Simulation summary

When the gas-phase ligand exchange VOCl3 + Al(N(CH3)2)3 → VO(N(CH3)2)Cl2 + Al(N(CH3)2)2Cl is calculated with ωB97M-V//ωB97X-D3(BJ), the Eckart tunnelling correction κ for the highest-energy TS at 100 °C is 1, the Eckart tunnelling correction κ for the highest-energy TS at 200 °C is 1, the Eckart tunnelling correction κ for the highest-energy TS at 300 °C is 1 and the Eckart tunnelling correction κ for the highest-energy TS at 400 °C is 1. When the gas-phase dissociative ionization e⁻ + Hf(NMe2)3(SMe) → Hf(NMe2)2(SMe)⁺ + NMe2 + 2 e⁻ is calculated with ωB97M-V//ωB97X-D3(BJ) (remark: not checked against measurements), the thermochemical onset at 0 K is 9.81 eV. When an O atom (neighbours Ga at 1.88 Å (which has 5 O), In at 2.06 Å (5 O), In at 2.29 Å (6 O), In at 2.39 Å (6 O); 2.56 Å from the defect) at interstitial H (charge -1; as H on metal; nearest metals In at 1.7 Å, Ga at 2.6 Å, In at 2.8 Å, In at 3.0 Å and In at 3.4 Å) in amorphous In-Ga-O with In:Ga = 2:1 is calculated with LAK on r2SCAN geometries (remark: such values missed their lab check; a learned potential made the glass; usually not the lowest form at this charge; includes a lasting rearrangement of the glass; the sign means little, as η is near 1), the ¹⁷O quadrupole coupling C_Q (eQV_zz/h) is -2.64 MHz and the electric-field-gradient (EFG) asymmetry η is 0.96. We ran r2SCAN ΔSCF on r2SCAN+rVV10 geometries on an N atom (in C4H13N2O3Si; bonded to 2 C and Si) of the adsorbed product of the step O-SiH(NMe2)2* + O3 → O-Si(NMe2)2(OOOH)* (earlier: SiH(NMe2)3 binds at O-H and loses NMe2 as HNMe2) on (101) face of alpha-cristobalite SiO2 carrying 4.9 hydroxyls per square nanometre as single silanols (surface coverage 0.61 nm⁻²) (remark: not checked against measurements; the product may have lower forms) and found that its N 1s BE shift relative to N coordinated to 2 C and one Si in tris(dimethylamino)silane (TDMAS) vapor is 0.56 eV, its ΔBE_initial(N 1s) vs. N bonded to 2 C and Si in SiH(NMe2)3(g) is 1.06 eV and its ΔEFS(N 1s) relative to N bonded to 2 C and Si in gaseous SiH(NMe2)3 is -0.50 eV. We ran HSE on Be on C's site next to N on C's site in C (space group Fd-3m) (charge +1, spin 1, about C3v symmetry, nucleus: C with 4 C at 1.54 to 1.55 Å, 2.43 Å from the atom with the most spin, mean of 6 alike) and found that its ¹³C isotropic hyperfine parameter a_iso is 6.55 MHz, its anisotropic ¹³C HFC A_aniso (A∥ = A_iso + 2A_aniso) is 2.51 MHz, its local spin population from Voronoi analysis is 0.035 electrons, its s-projected spin magnetization within the atom's PAW sphere is 0.003 electrons and its p-orbital spin population in the atom's PAW sphere is 0.025 electrons. We ran r2SCAN+rVV10//rev-vdW-DF2 on the reaction IrCp(CO)2* + O* → IrCp(CO)* + CO2* on Ir(111) precovered with 5.0 O per nm² (1.61 nm² cell) (remark: the same calculation in rev-vdW-DF2 missed its lab check on clean surfaces' barriers; the clean surface's cell may differ in width; the clean surface's value is doubtful; it binds differently on the clean surface) and found that its ETS(covered) − ETS(clean), both relative to the gas phase is 1.89 eV. We ran optB86b-vdW on r2SCAN geometries on Mo impurity in TiSi (space group Pnma, #62) (rich limits from the elemental reference phases or the onset of spontaneous vacancy formation, neglecting secondary compound phases) (remark: the same calculation in r2SCAN missed its lab check) and found that its equilibrium Ea for Ti-vacancy-assisted diffusion from the ground-state site, Ti-rich is 6.75 eV and its equilibrium activation energy Q for diffusion via Ti vacancies in the Si-rich limit, measured from its lowest-energy site is 5.20 eV. We ran BEEF-vdW on rev-vdW-DF2 geometries on an ordered monolayer of the carboxylic acid C19H38O2 (R-COOH → RCOO* + ½ H2, R = octadecyl) on pristine Pt(111) (4.28 molecules per square nanometre, with 2 in the computational cell) (remark: this kind of calculation missed its lab check; such changes were mostly too negative) and found that its work function shift relative to the uncoated surface is -1.83 eV. When an O atom (in C3H7O; bonded to C, and to Hf of the surface) of the adsorbed product of the step Ti(OiPr)4 → Ti(OiPr)3* + OiPr* on bare monoclinic HfO2(-111) (coverage 0.76 per nm²) is calculated with r2SCAN ΔSCF on r2SCAN+rVV10 geometries (remark: its lab check passed, but had no case like this; the product may have lower forms), the EB(O 1s) (adsorbate-free surface E_vac = 0, calibrated to one experimental line) is 535.37 eV, the XPS chemical shift of O 1s from the substrate component is -0.12 eV, the O 1s CLS in the initial-state approximation, relative to the substrate peak is -0.71 eV and the final-state component of the O 1s CLS (referenced to the substrate line) is 0.59 eV. We ran HSE06-D3(BJ)//r2SCAN+rVV10 on the reaction PH3(g) + CH3* → PH2* + CH4(g) (exchange with a surface group; the molecule's H atom bonds to the surface group's C atom, and the rest of the molecule stays on the surface) at a surface In atom at the trench's edge on otherwise clean InAs(001)-β2(2×4) surface (H on an adjacent As, 2.96 nm² surface cell) (remark: not checked against measurements) and found that its reactant adsorption energy (negative if bound) is -0.85 eV, its E_rxn (separated products vs. separated reactants) is -0.57 eV, its reaction energy from separated reactants to separated products, best site found is -1.00 eV, its reaction energy from separated reactants to adsorbed products, before desorption is -0.87 eV and its ΔE_des of the gaseous product is 0.31 eV. When vacancy-mediated tin diffusion in Ni3Si (space group Pm-3m, #221) (starting from Sn_Ni + V_Ni, lowest-energy pair with Sn moved to the Si site) is calculated with RPBE on r2SCAN geometries (remark: not checked against measurements; an upper bound; activation energies built on it missed their lab check), the migration barrier in all three dimensions is 1.16 eV and the highest saddle-point energy for solute jumps, relative to the most stable solute–vacancy pair is 0.56 eV. We ran HSE on In_P near the interface of pseudomorphic In0.5Ga0.5As on InP(001) (InP side of interface 1, depth 2.1 Å, 4 In first neighbours) (remark: one site in one model; this method missed its lab check) and found that its (0/-1) charge transition level above the VBM of InP is 0.95 eV and its EC − Et (0/-1, InP) is 0.37 eV. We ran r²SCAN on O-deficient site (V_O) with added N close to the a-ZrO2/a-Al2O3 interface (depth in a-Al2O3 = 0.1 Å, relative to interface 1) (remark: one site in one model; not checked against measurements) and found that its binding energy Eb referenced to an isolated N atom, positive for a bound state, with the defect charge unchanged at +1 is 4.80 eV, its binding energy Eb referenced to an isolated N atom, positive for a bound state, with the defect charge unchanged at 0 is 6.43 eV and its binding energy Eb referenced to an isolated N atom, positive for a bound state, for the Fermi level at the conduction band minimum of amorphous ZrO2 is 8.82 eV. When O on Si's site at the perfect screw dislocation in Si (space group Fd-3m) (Burgers vector 1/2⟨110⟩, line along ⟨110⟩, core structure: glide set, reconstructed with a double period, one defect per 15.4 Å of line) is calculated with r²SCAN, the nearest-neighbor distance of O in bulk, q = 0 is 1.69 Å, the q_Löwdin(O), bulk, defect charge 0 is -0.78 e and the bulk defect relaxation volume (q = 0) is -13.0 Å³. When a C atom (in C2H6Al; bonded to 3 H and Al; C-Al 1.98 Å) of the adsorbed product of the step AlMe3 → AlMe2* + Me* on bare r-TiO2(110) (rutile phase) (surface coverage 0.87 nm⁻²) is calculated with r2SCAN on r2SCAN+rVV10 geometries (remark: the product may have lower forms), the net Bader charge of the carbon atom in the ground state is -0.63 e, the net Bader charge of the core-ionized carbon atom, core-hole charge included is -1.33 e and the adsorbate's uptake of Bader electrons in response to core ionisation (overstates the charge transfer) is 0.11. When the reaction of 1,3-cyclohexadiene (chd*) to cyclo[CH2CHCHCHCHCH]* + H* on F-covered Mo(110) with 10.7 F per nm² (1.12 nm² cell, chd: 1,3-cyclohexadiene) is calculated with harmonic transition-state theory on optB88-vdW//rev-vdW-DF2 (remark: the same calculation in rev-vdW-DF2 missed its lab check on clean surfaces' barriers; the layer has a lower arrangement that the search missed; the layer rearranges into a higher form than its reference, and a lower one may exist; any barrier to entering the layer is left out; may be too fast, as any rise to the separated fragments isn't counted), the log10 of the reactive uptake coefficient at 300 °C, excluding site blocking by the layer is 0.0. We ran rev-vdW-DF2 on an ordered monolayer of the amine C18H39N (R-NH2 → RNH2*, R = octadecyl) on bare β-Mo2N-type tetragonal W2N(001) (remark: not checked against measurements; the uncoated surface has a lower, rebuilt form; a small difference, which magnifies errors) and found that its ΔE per added molecule (3.64 → 5.46 molecules/nm², ΔE < 0 favorable) is -2.3 eV. We ran B2GP-PLYP-D3(BJ)//ωB97X-D3(BJ) on the gas-phase ion-pair formation e⁻ + TeMe(OtBu) → TeMe⁻ + OtBu⁺ (rearranged) + e⁻ (remark: not checked against measurements) and found that its thermochemical onset at 0 K is 6.46 eV. We ran RPBE//rev-vdW-DF2 on Ni(CH3CH(CH3)NC(CH3)NC(CH3)CH3)(iPr-amd) adsorbed on Al-terminated Ni2Al3(10-11) (iPr-amd: N,N'-diisopropylacetamidinate) (remark: the same calculation in rev-vdW-DF2 missed its lab check; some starts fell apart, so it may be short-lived) and found that its formation energy taking Ni(s), CH4(g), NH3(g) and H2(g) as the reference states is 16.72 eV. When an As dangling bond (backed by one As, one Ga and one In) with added O near the interface of Al2O3 on As-terminated In0.5Ga0.5As(001) (depth 0.9 Å in the In0.5Ga0.5As, upper As-terminated (001) face against Al2O3, interface 1) is calculated with TASK (remark: one site in one model; a metastable level in HSE06; a lower structure may be missing; the passivant also bonds to other atoms; the passivant doesn't stay bonded at the defect; the defect moves or rebonds away from this site; the same calculation in HSE06 missed its lab check), the (-1/-2) charge transition level above the VBM of In0.5Ga0.5As is 0.49 eV. When an In atom (bonded to 6 O; 3.57 Å from the defect) at interstitial H (charge -1; as a hydroxyl; nearest metals In at 2.6 Å, Zn at 2.6 Å, In at 2.6 Å, In at 2.9 Å and Zn at 2.9 Å) in amorphous In-Zn-O with In:Zn = 1:1 is calculated with r²SCAN (remark: not checked against measurements; a learned potential made the glass; metals trap two of the electrons, and in HSE06 such forms are almost never as stable as charge +1; includes a lasting rearrangement of the glass; without the cell's charged background, about 0.2 eV higher per unit of positive charge; with the core hole its sign may differ), the In 1s XPS binding energy shift (initial-state approximation) referenced to the mean of all In sites in the defect-free film is -0.14 eV and the initial-state In 1s core-level shift (CLS) from the same atom's binding energy in the pristine structure is 0.07 eV. We ran LAK on r2SCAN geometries on an O atom (bonded to 2 In and 2 Zn; 2.75 Å from the defect) at an O vacancy (charge +2; the missing O was bonded to 1 In, 1 Ga and 1 Zn; nearest metals In at 2.3 Å, Zn at 2.7 Å, Zn at 2.7 Å, Ga at 3.2 Å and Ga at 3.4 Å) in In-Ga-Zn oxide (amorphous, 4:2:3 metal atomic ratio) (remark: such values missed their lab check; a learned potential made the glass; includes a lasting rearrangement of the glass; the sign means little, as η is near 1) and found that its ¹⁷O quadrupole coupling C_Q (eQV_zz/h) is -1.33 MHz. We ran PBE0-D3(BJ)//ωB97X-D3(BJ) on gaseous Ni(SiHCl2)(dmap) (dmap: 1-dimethylamino-2-propoxide) (remark: a ground state's spin is unsure) and found that its singlet–triplet gap (ES − ET) is 19.0 kJ/mol. We ran HSE06 on r2SCAN geometries on Cu substituting for Ga at a c-type threading screw dislocation (TSD) in GaN (space group P63mc, #186) (b = [0001], line direction [0001], lowest-energy core found, one defect every 10.4 Å along the line) (remark: not checked against measurements) and found that its Fermi level above the bulk VBM at which the defect in the bulk changes between charge states -1 and -2 is 2.94 eV. We ran ωB97X-D3(BJ) on the protonolysis reaction AlH(CH3)Cl(g) + HCl(g) → AlHCl2(g) + CH4(g) and found that its molar activation entropy from infinitely separated reactants along the singlet reaction path at 1 bar and 298 K is -144.7 J/(mol K) and its ZPE contribution to ΔH‡ relative to the separated reactants on the singlet surface is 2.7 kJ/mol. We ran r²SCAN on Co at the coincidence-site interface formed by Mo(110) and 3C-SiC(111) with Si termination (one impurity atom per 0.84 nm², near-coincidence match of 6:5 surface cells, in-plane rotation 19.5°, misfit accommodated by straining SiC 2.3% and 0.2%) (remark: not checked against measurements; an idealized interface, with no sites tried inside the SiC) and found that its free-surface segregation energy of a solute from a substitutional site in bulk Mo to the Mo fracture surface (negative if bound) is -0.76 eV. When CF2C(O)CC(CF)O adsorbed on η2-CuAl(001) terminated by Al and Cu (axes b < c < a) is calculated with RPBE//rev-vdW-DF2 (remark: the same calculation in rev-vdW-DF2 missed its lab check; some starts fell apart, so it may be short-lived), the E_form using H2O, CH4, HF and H2 gases as references is 11.07 eV. When an O atom (bonded to C, and to 2 Ga of the surface) of intact adsorbed acetic acid on clean β-Ga2O3(010) surface (surface coverage 0.73 nm⁻²) is calculated with r2SCAN+rVV10 (remark: the surface is metastable, as it has a lower form; at best metastable, as a reacted form is lower; a bond of the surface opens), the interatomic distance between bonded O and C atoms is 1.42 Å, the min. O-Ga bond length (to surface) is 1.86 Å, the O-Ga bond length to surface (max) is 2.27 Å and the perpendicular height above the outermost heavy atom of the adsorbate-free substrate is 0.1 Å. We ran r2SCAN+rVV10 on the etch step *RuF4 + *F → RuF5(g) (the Ru is an adatom, and takes F from the terrace) on Ru(10-10) with 1.1 F/nm² on the terrace (0.92 nm² surface cell) (remark: not checked against measurements; its electronic state is in doubt; r2SCAN+rVV10's magnetism here may be an artefact) and found that its reaction energy to the adsorbed product in its lowest form found is 0.42 eV. We ran HISS on an O vacancy near the interface of amorphous HfO2 on amorphous In2O3 (2.0 Å into the amorphous HfO2 from interface 1) (remark: one site in one model; one charge is only metastable; includes a wider rearrangement of the stack; a lower structure may be missing; the same calculation in HSE06 missed its lab check) and found that its ε(+2/0) − E_VBM, a-In2O3 is 4.00 eV. When interstitial oxygen in amorphous indium gallium zinc oxide (In:Ga:Zn = 1:3:6) (mean over 3 sites with 1 In + 2 Ga around the defect's anion) is calculated with HSE (remark: a learned potential made the glass; not checked against measurements; it may sooner change its charge at some sites; a lower hop is often missed), the lowest single-hop barrier (charge -2, the spare oxide ion moves on) is 1.26 eV. When hydrogen incorporated on the nitrogen sublattice in c-BN (neutral charge state, relaxed off-site H configuration) is calculated with HSE06 (partly with r2SCAN force constants) + T-matrix and Boltzmann transport (remark: the same calculation in r2SCAN missed its lab check; from a small supercell, whose images affect the defect strongly; rough, as a distortion around the defect is nearly unstable), the critical defect concentration for a 10% drop in κL at 300 K is 2.3e+18 cm⁻³ and the critical defect concentration for a 50% drop in κL at 300 K is 3.9e+19 cm⁻³.